PBE+D4 predicts that a sheet of InSe has an electron affinity of 4.36 eV. HSE06 predicts that an isolated sheet of MoSeTe (bilayer, 0° twist, Te at the hollow site) (remark: doubtful) has an electron affinity of 4.67 eV.